DFT results

When CoH(PF3)4 on Co/Si-terminated CoSi(100) in the presence of preadsorbed iodine (3.8 × 10¹⁴ atoms/cm²) (1.56 nm² surface supercell) is calculated with rev-vdW-DF2 (remark: the search may have missed a lower arrangement of the layer), the maximum Co-P bond length within the adsorbate is 2.08 Å, the maximum F-P bond length within the adsorbate is 1.60 Å and the r(Co–H) within the adsorbate is 1.50 Å.